Calculated properties

GGA-PBEsol run on Ni at the (11-23)[1-100] symmetric tilt grain boundary in hcp Ru, 1.21 solute atoms per nm² (remark: the same calculation in r2SCAN missed its lab check) finished: segregation energy at the most stable site, relative to the most stable site in bulk Ru (negative = bound) = -0.41 eV